Formula; Symmetry; System; Theory; Remark; Displacement d_max of the most displaced host atom [Å]
Ti3Zn2N; P4132, #213; H_i^×, simulation box of 24 atoms; r²SCAN; -; 0.142
Mg2PbSnS4; P2/m, #10; Sn_i^×, simulation box of 32 atoms; HSE06; -; 2.112
Ga6As5Sb; Pm, #6; Cu_i^×, simulation box of 48 atoms; r²SCAN; -; 0.116
MgGd3AlS7; P63, #173; Al_i^×, simulation box of 24 atoms; PBEsol; -; 0.369
Ba2HgPSb; P-1, #2; O_i^×, simulation box of 30 atoms; r²SCAN; -; 0.193
CrIrPt2; P4/mmm, #123; C_i^×, simulation box of 32 atoms; PBEsol; -; 0.133
Sr2NiH5; I4mm, #107; Sr_i^×, simulation box of 32 atoms; r²SCAN; -; 0.309
Sr2PdGa3; P-6m2, #187; Pd_i^×, simulation box of 24 atoms; r²SCAN; -; 0.606
AcMnOTe2; C2/m, #12; H_i^×, simulation box of 30 atoms; PBEsol; not the ground state; 0.171
Ti4Pt4GeSi3; I-42m, #121; Cu_i^×, simulation box of 24 atoms; r²SCAN; -; 0.090
Rb2ZnGe; Cmcm, #63; Li_i^×, simulation box of 32 atoms; r²SCAN; -; 0.894
RuWO5; Pmma, #51; Ru_W^×, simulation box of 28 atoms; r²SCAN; -; 0.398